r²SCAN gives a (100) slab of orthorhombic NpNaCO₅ [Pmn2₁] (7.3 Å thin film) (remark: doubtful: the cell isn't fully relaxed) a highest spin moment of any atom of 1.598 μ_B. HSE06+D3(BJ) gives chlorine substituting for selenium (6-fold site) in monoclinic Bi₈Se₃ [C2/m] (site fraction 1/9) (remark: doubtful: it includes the strain energy of another functional's geometry) a substitution energy of 0.05 eV. HSE06+D3 predicts that an isolated sheet of triclinic AgBSe₂ [P1̄] (1-layer-thick film) has an electron band mass of 0.57 m₀. HISS predicts that a (100) slab of orthorhombic Mo₄WNb [Cmm2] (4.7 Å thin film) has a near-Fermi-level density of states (DOS, window half-width ≈ 0.2 eV) of 0.775 states/eV per atom. r²SCAN predicts that gallium substituting for indium in tetragonal InAgMg₂Te₄ [I4̄2m] (site fraction 1/4) has a lattice parameter a of 6.499 Å, a lattice parameter c of 12.70 Å, an average distance from the dopant site to its 4 nearest neighbors of 2.652 Å and a per-atom volume change ΔV/V0 of -1.273 %. HSE gives a (001) slab of orthorhombic LiO [Pnma] (6.2 Å thin film) a surface energy per unit area of 0.90 J m-2. vdW-DF-C09 predicts that Y substituting for Hf in Hf2S [P63/mmc] (1 in 16) has a near-Fermi-level density of states (DOS, window half-width ≈ 0.4 eV) of 0.418 states/eV per atom. DFT-LDA predicts that a (101̄1) slab of rhombohedral Cd₂BaLi₂Ge₂ [R3̄m] (11.7 Å thin film) has a near-Fermi-level density of states (DOS, window half-width ≈ 0.2 eV) of 0.240 states/eV per atom. GGA-PBEsol gives orthorhombic InAgSr₃ [Cmcm] (remark: without LO-TO splitting) a highest Γ-point phonon frequency of 128 cm⁻¹. r²SCAN predicts that CsK2Li3Se3O12 [Imm2] (remark: doubtful: the cell's symmetry or starting geometry may have kept it from a lower structure) has a formation energy of -1.51 eV per atom. SOGGA gives a (112̄0) slab of rhombohedral CoRh₃Ru₃ [R3m] (4.0 Å thin film) a magnetic moment of 0.32 Bohr magnetons per atom. MACE-MPA-0 (machine-learned potential) predicts that monoclinic MoWSiGe₃ [Cm] has a formation energy of -0.13 eV per atom. r²SCAN predicts that a (110) slab of tetragonal SnCa₃Se₄ [P4/mmm] (5.9 Å thin film) has an IP of 4.38 eV. r²SCAN predicts that tetragonal SnInAu₄Sb₂ [I4/mmm] has a near-Fermi-level density of states (DOS, window half-width ≈ 0.4 eV) of 0.449 states/eV per atom. GGA-PBEsol gives the (010) surface of FeCo6Ga5 [Cmmm] (18.1 Å film) a work function of 4.86 eV. GGA-PBEsol gives yttrium substituting for hafnium (site 2 of 3) in trigonal Al₂TaHf₃C₂ [P3m1] (site fraction 1/12) a substitution energy of 1.37 eV. PBEsol+DMFT gives Hf2FeCoNi5 [P-1] a max. long-lived d moment (PM state) of 1.553 μ_B and a maximum instantaneous local moment of a d shell of 2.193 μ_B. HSE gives a film, in (110) orientation, of MnTa (thickness ~13 Å, Fe replacing the outermost Mn atoms) (remark: doubtful) a work function of 4.83 eV. HISS gives manganese substituting for silver in tetragonal Ga₂AgSe₄ [P4̄2m] (site fraction 1/4) a near-Fermi-level density of states (DOS, window half-width ≈ 0.4 eV) of 0.156 states/eV per atom, a spin polarization near the Fermi level of 66.51 %, a total spin magnetic moment of the cell of 2 μ_B and a highest spin moment of any atom of 4.604 μ_B. PBEsol+D3 predicts that trigonal GaAlSi₂O₆ [P31m] (remark: doubtful: it includes the strain energy of another functional's geometry) has an E_mix (ref. GaSiO₃ and AlSiO₃, both P3̄1m) of -21.12 meV per atom. r²SCAN predicts that cesium substituting for francium in monoclinic VFrTe₂ [C2/c] (12.5% Cs doping) has a calculated HOMO-LUMO gap of 0.141 eV. r²SCAN+SOC predicts that a (110) slab of tetragonal CuRhTi [I4mm] (11.1 Å thin film) has a near-Fermi-level density of states (DOS, window half-width ≈ 0.2 eV) of 0.689 states/eV per atom. r²SCAN gives the (110) surface of RuRh2NiAl4 [P4mm] (8.4 Å film) a surface energy per unit area of 2.11 J m-2. PET-OMat-S (machine-learned potential) gives monoclinic Al₂Ga₂BP₅ [Cm] a polycrystalline longitudinal sound velocity of 7.215 km s⁻¹, an isotropic aggregate VS of 4.243 km s⁻¹ and a θD from the mean sound velocity of 526.9 K. PET-OMat-S (machine-learned potential) gives tetragonal InRh₈ [I4/mmm] a formation energy of -0.03 eV per atom. PET-OMat-S (machine-learned potential) gives tetragonal AuNdSb₂ [P4/nmm] a formation energy of -0.71 eV per atom. HSE gives arsenic substituting for silicon (site 4 of 5) in tetragonal GeSi₄ [I4̄m2] (6.25% As doping) a calculated maximum bandgap in the neighbourhood of the Fermi energy of 0.766 eV and a calculated HOMO-LUMO gap of 0.000 eV. When Si0.8Ge0.2 (alloy, amorphous) is measured, the optical gap is 1.62 eV (film, hydrogenated (a-Si1-xGex:H), glow discharge). GGA-PBEsol predicts that monoclinic Y₃LaSi₄ [Cm] has a formation energy of -0.85 eV per atom. rVV10 predicts that a (001) slab of monoclinic TcRb₂Br₂I₄ [C2/m] (12.6 Å thin film) (remark: doubtful: it includes the strain energy of another functional's geometry) has a surface energy per unit area of 0.19 J m-2. GGA-PBEsol gives hydrogen substituting for oxygen in tetragonal AgBO₂ [I4̄2d] (site fraction 1/16) a substitution energy of 3.48 eV. HSE gives hexagonal Pd₂Ge [P6̄2m] a near-Fermi-level density of states (DOS, window half-width ≈ 0.4 eV) of 0.192 states/eV per atom. r²SCAN+D3(BJ) predicts that antimony substituting for sulfur (site 1 of 3) in trigonal Pt₃TeS₃Se₂ [P3m1] (site fraction 1/12) has a near-Fermi-level density of states (DOS, window half-width ≈ 0.4 eV) of 0.211 states/eV per atom.